| Formula | Space group | Method | Result |
|---|---|---|---|
| HfRu2Y | Fm-3m | r2SCAN | electron occupation of the 4d subshell per yttrium atom 2.2; centre of gravity of the occupied Y 4d states with respect to the Fermi energy -2.26 eV; electron occupation of the 5d subshell per hafnium atom 2.7; centre of gravity of the occupied Hf 5d states with respect to the Fermi energy -2.17 eV; electron occupation of the 4d subshell per ruthenium atom 7.4; centre of gravity of the occupied Ru 4d states with respect to the Fermi energy -1.91 eV |
| FePt6Zn | P4/mmm | r2SCAN | ω_p 5.44 eV; RMS Fermi velocity 4.64 ×10⁵ m/s; resistivity–mean free path product (ρλ) 8.48 ×10⁻¹⁶ Ω m²; lowest Drude plasma frequency 5.22 eV; maximum plasma frequency 5.55 eV; product of resistivity and electron mean free path along the most favourable axis 8.30 ×10⁻¹⁶ Ω m² |
| HfPt2 | Cmcm | r2SCAN | total DOS at the Fermi energy calculated with SOC 0.64 per eV per atom; SOC-corrected cohesive energy 6.52 eV atom⁻¹ |
| Ni4CuSb | C2/m | r2SCAN | elastic stiffness constant C46 -0.9 GPa |